Q: What does DFT (r2SCAN) give for Ti2IrPd in P4/mmm?
A: The mean Bader charge (Ti) is 1.40 e, the mean Bader charge (Ir) is -1.64 e and the mean Bader charge (Pd) is -1.16 e.